Calculations on the (111) facet of La5Ni2Al3 intermetallic in Cmcm, orthorhombic (spin-paired calculation) with DFT (r2SCAN) yield a vacuum work function of 2.92 eV.
Calculations on orthorhombic RuB2 with DFT (r2SCAN) yield a total magnetic moment per atom of 0.00 μB/atom.
With Boltzmann equation in r²SCAN+rVV10, with Br's mass set to 127.6, we obtain for Ba4Se3Br in I4/mmm, tetragonal (temperature: 300, grain: 20, mass of: Br, mass: 127.6) (remark: without scattering by electrons; metallic, and in good metals electrons carry most of the heat; the lattice part leaves out scattering by electrons, so may be too high) a phonon thermal conductivity along the b axis at T = 300 K from r²SCAN Boltzmann transport calculations with the mass of one atomic species modified of 9.42 W/m·K, a phonon thermal conductivity in the c direction at 300 K from the BTE with r2SCAN force constants and one element assigned a different mass of 7.48 W/m·K and a mean phonon thermal conductivity κph for 20 nm grains at 300 K from the Boltzmann transport equation with r2SCAN force constants and an altered mass for one atomic species of 2.87 W/m·K.
With DFT (r2SCAN), we obtain for pyrochlore Y2Ge2O7 an optical permittivity ε_opt of 4.09, a min. optical phonon freq. (Γ point) of 84 cm^-1 and a highest Γ-point phonon frequency including LO–TO splitting of 746 cm^-1.
With DFT (r2SCAN), we obtain for the (112) surface of Ti4MoRe5 in P4/mmm a vacuum work function of 4.35 eV.
With DFT (r2SCAN), we obtain for iron titanium sulfide (FeTi3S6) in P-31c, trigonal a total magnetic moment per atom of 0.00 μB/atom. Experimentally, FeTi3S6 (phase not stated) has a saturation moment per atom of 0.21 μB (saturation moment, per intercalated metal atom).
Calculations on CrTiO3(OH) in Pmc21, orthorhombic with r²SCAN+U yield a shear modulus of 57 GPa and a Young's modulus (Y) of 150 GPa.
With r²SCAN, for the best-conducting or the mean polarisation, we obtain for AlB2-type MnB2 (remark: above a zero of ε1 at 0.37 eV that is too damped to count) a lowest plasmon energy (best-conducting or mean polarization) of 23.99 eV.